Calculated properties

Within DFT (r2SCAN), Rb4PdO4 in C2/m is found to have a formation enthalpy of -1.10 eV/atom.
Fr2NpF6 in P-3m1 was studied in r2SCAN+U, where its formation enthalpy equals -3.56 eV/atom.
Within r2SCAN+rVV10, Cs3CaHg2Cl9 in P-3m1 is found to have a formation enthalpy of -1.89 eV/atom.
Within r2SCAN+U+rVV10, KNa2VBr6 in R3 is found to have a formation enthalpy of -1.49 eV/atom.
Sc3Zr2In3 in Immm was studied in DFT (r2SCAN), where its formation enthalpy equals -0.43 eV/atom.
Ag3PbCl8 in Cm was studied in r2SCAN+rVV10, where its formation enthalpy equals -0.74 eV/atom.
Co3AuAl4 in P4/mmm was studied in DFT (r2SCAN), where its formation enthalpy equals -0.46 eV/atom.
V2Pd5Pt4 in P2/m was studied in DFT (r2SCAN), where its formation enthalpy equals -0.27 eV/atom.